First-principles data

The (001) surface of MgZnSi2O6 (C2/c) (9.9 Å film) was studied in N12, where its VBM depth below vacuum equals 6.35 eV.
Within DFT-r2SCAN, ordered Hf0.5Zr2.5Fe4In (C2/m) is found to have a mean bond length at the Hf site for 8-fold coordination of 2.672 angstrom and a mean bond length at the Zr site for 8-fold coordination of 2.705 angstrom.
A Vac_{Cu}^× center in Y2NiCuC (P4/mmm) (30-atom supercell, elemental reference states) was studied in PET-OMat-S (machine-learned potential), where its formation energy equals 0.45 eV.
Within DFT-r2SCAN, TlBr2I (P6_3/mmc) is found to have a lattice parameter a of 5.244 angstrom and a unit cell dimension c of 16.69 angstrom.
A Ga_{In} center in Mg6LaIn2 (P4/mmm) (1 in every 8 substituted) was studied in DFT-PBEsol, where its density of states within about 0.4 eV of the Fermi energy equals 0.430 states/eV per atom.
A N_{S} center (site 2 of 8) in BeCdZn2S4 (Cm) (x_N = 12.5%) was studied in r2SCAN+D4, where its calculated width of the largest electronic gap close to EF equals 2.141 eV and its calculated energy separation between the highest filled and lowest empty states equals 0.000 eV.
Within DFT-PBEsol, the (0 1 0) surface plane of ordered VTa0.5Nb0.5O4 (Immm) (t_film = 9.8 Å) is found to have a net spin moment of 0.29 Bohr magnetons per atom.
A Cd_{Cr} center in Na3CrH6 (R-3) (1 in every 7 substituted) was studied in optPBE-vdW, where its total spin magnetic moment of the cell equals 17 Bohr magnetons and its maximum site-projected spin moment equals 2.831 Bohr magnetons.
A neutral Na vacancy in NaCrSe2 (P-3m1) (36-atom cell, from the pure elements) was studied in r2SCAN+rVV10, where its formation energy equals 2.50 eV.
Within DFT-r2SCAN, a sheet of boron monoselenide is found to have a VBM depth below vacuum of 5.89 eV.
Within PET-MAD-S 1.6 (machine-learned potential), a Cd_{Bi} center in Pt5InBi (P4/mmm) (1 in every 4 substituted) is found to have a ΔE_sub of 0.08 eV.
Within DFT-PBEsol, the (001) surface of KHSeO3 (P-1) (11.7 Å film) is found to have a VBM depth below vacuum of 5.43 eV.
A neutral Si-on-Ge antisite (next to 2 Ge and 2 Sn) in Sn5Ge5Si2 (Cm) (36-atom cell, from the pure elements) was studied in SevenNet-l3i5 (machine-learned potential), where its formation energy equals 0.24 eV.
Ga substituting for Ge in ZrGe (Pnma) (1 in 16) was studied in DFT-r2SCAN, where its ΔE_sub equals 0.04 eV.
The (0 0 1) surface plane of Ta6Nb5 (C2/m) (t_film = 18.5 Å) was studied in DFT-HSE06, where its calculated energy gap equals 0.00 eV.
The (100) surface of Cu2InAlTe4 (I-4) (12.2 Å film) was studied in DFT-HSE06, where its avg. NN distance rNN equals 2.616 angstrom, its vertical distance between the film's topmost and bottommost nuclei equals 12.12 angstrom and its minimum nearest-neighbour distance equals 2.523 angstrom.
ordered Mg0.25Zn0.75S0.875Se0.125 (P3m1) was studied in DD-PBE0, where its calculated width of the largest electronic gap close to EF equals 3.099 eV and its calculated energy separation between the highest filled and lowest empty states equals 3.099 eV.
Within DFT-HSE06, MoSnS4 (Pmmn) is found to have a calculated energy gap of 0.00 eV.
Cd substituting for Ga (site 2 of 4) in In4Ga4N7As (Pm) (12.5% Cd) was studied in DFT-r2SCAN, where its lattice parameter a equals 6.066 angstrom, its b-axis lattice constant equals 3.378 angstrom, its unit cell dimension c equals 11.63 angstrom, its average distance from the impurity site to the 4 nearest atoms equals 2.297 angstrom and its relative variation of the volume per atom equals 1.883 %.
W5Mo4 (C2/m) was studied in HISS, where its calculated energy gap equals 0.00 eV.
A Vac_{Se}^× center (site 3 of 3) in ordered W0.25Mo0.75Se1.5Te0.5 (P-6m2) (36-atom supercell) was studied in OFR2, where its calculated energy separation between the highest filled and lowest empty states equals 0.084 eV.
Within HSEsol, the (11-20) surface plane of KPrS2 (R-3m) (t_film = 4.1 Å) (remark: doubtful: differences from other cells or methods may come from unequal k-meshes, smearings or other settings) is found to have a maximum site-projected spin moment of 1.953 Bohr magnetons.
Within DFT-HSE06, the (11-20) surface plane of VW3CN3 (P3m1) (t_film = 4.3 Å) is found to have a calculated energy gap of 0.00 eV.
Within DFT (LDA), a Hf_{Al}^× center in Hf2IrAl3 (R-3m) (24-atom supercell) is found to have a density of states within about 0.4 eV of the Fermi energy of 0.716 states/eV per atom.